DFT results

Compound, Symmetry, Case, Functional, Result
tetragonal K2Ni2O3, P43212, -, PBE+U, atomic volume 15.2 Å3/atom
Zr3IrCoNiAl3, P-62m, -, r2SCAN+rVV10, average DOS within approximately ±0.4 eV of the Fermi level 0.480 states/eV per atom
triclinic Cd2GeSiAs4, P1, lattice fixed to that of Hg2GeSiAs4, BEEF-vdW, average DOS within approximately ±0.4 eV of the Fermi level 0.213 states/eV per atom
tetragonal Ag4Cu3Al, I4/mmm, "ε = +3.6% along [001], all other strain components zero", r²SCAN, mean nearest-neighbour (NN) spacing 2.764 Å; minimum distance from Ag to its nearest neighbors 2.752 Å; distance from silver to the furthest atom in its first coordination sphere 2.803 Å